Simulation summary

Pb2InNbO6 in Imm2 | HSE06 with spin-orbit coupling | calculated energy band gap: 3.69 eV